DFT results

| formula | space group | functional | average volume per atom [A^3/atom] |
|---|---|---|---|
| PtHf2O6 | Pnnm | DFT-r2SCAN | 14.2 |
| Cs2PdBr4 | Cmce | r2SCAN+rVV10 | 35.7 |